First-principles data

Task: estimate the HSE06 result for Lu3Ni4Sb4Y [P-43m] (remark: doubtful: it includes the strain energy of another functional's geometry).
Answer: energy of mixing from LuNiSb and YNiSb in the F-43m structure 1.172 meV/atom